{"formula": "Hf3Zn2(110)", "sg": "P4/mmm, no. 123", "case": "6.8 Å thin film", "xc": "r2SCAN+SOC", "E_vac − EF [eV]": 4.22}